| crystal | space group | system | functional | remark | result |
|---|---|---|---|---|---|
| Ge | Fd-3m | γ-line for a rigid shift of 1/2[1-10] on the (111) plane, in the shuffle set, with 2×10²⁰ free holes per cm³ | r2SCAN | not checked against measurements | γus (normal and lateral relaxation) 1441 mJ/m²; position of the unstable stacking fault as a fraction of the slip vector (normal and lateral relaxation) 0.5 |
| Sc | P6_3/mmc | γ-line for a rigid shift of 1/3[-12-10] on the (10-11) plane | PBEsol on r²SCAN geometries | not checked against measurements | unstable stacking energy, atoms relaxed only perpendicular to the fault plane 540 mJ/m² |